Computed values

MgGa2TiO6 (space group Pna21)
functional: DFT (r2SCAN)
crystal density: 4.94 g/cm3
formation energy ΔEcp relative to the most competing phases: 33 meV atom⁻¹
cohesive energy: 5.55 eV/atom